Calculated properties

When Zr2CoIrBi2 (I-42d, No. 122) is calculated with r2SCAN+rVV10, the average volume per atom is 21 Å^3/atom.